First-principles data

Q: What does r2SCAN give for Y4Sc7ZrO16 [Pm, monoclinic]?
A: The bulk modulus is 182 GPa.

Task: estimate the PBE0 result for ordered Ba0.25Sr1.75GaNbO6 [P-4, tetragonal].
Answer: volume 12.3 Å³/atom